Calculated properties

| Compound | Case | Theory | Remark | Result |
|---|---|---|---|---|
| OH-terminated 4H-SiC(0001) (one OH per surface Si atom) | gain peak (mostly the O-H stretch of hydrogen-bonded OH bonded to Si; the lower in wavenumber of 2 such) in the infrared difference spectrum (after less before, reacting groups only, field normal to the surface, 20 cm-1 line width) of the step O-H* + Hf(NMe2)4 → O-Hf(NMe2)3* + HNMe2, cell area 1.0 nm² | r2SCAN+rVV10 | not checked against measurements; an idealized termination; the product may have lower forms | infrared intensity per cell of a single line as high as the gain peak 640 km/mol |
| the reaction AlH(CH3)2* → AlH(CH3)* + CH3* on Al/Co-terminated CoAl(110) precovered with 6.6 CH3 per nm² | 0.91 nm² cell | RPBE//rev-vdW-DF2 | this method puts whole depositions too far uphill; the layer rearranges into a higher form than its reference, and a lower one may exist | ΔEr (each adsorbed species calculated separately) 0.21 eV |
| OH-terminated α-cristobalite SiO2(101) with 4.9 single Si-OH groups per nm² | band of the Si-O stretch of OH bonded to Si (mixed with the motion of the slab's own bonds; 3 modes per cell) at the reacting site after the step O-HfCl3* + HCOOH → O-HfCl2(O2CH)* + HCl (earlier: HfCl4 binds at O-H and loses Cl as HCl), cell area 1.6 nm² | r2SCAN+rVV10 | not checked against measurements; the product may have lower forms | infrared intensity I⊥ (per cell, field perpendicular to the surface plane) 94 km/mol |
| free-standing rutile (P42/mnm) SnO2(110) slab with 6 cation layers | p(2×1), clean surfaces, 2 substitutional Al at Sn sites with 1 O vacancy per 43 Å² cell, dopants in the surface cation layer | r2SCAN+rVV10 | not checked against measurements | solution energy (taking up corundum and giving off rutile SnO2) 0.824 eV per Al; doping-induced change in the vacuum level difference (dopant-side surface minus opposite surface) 0.05 eV |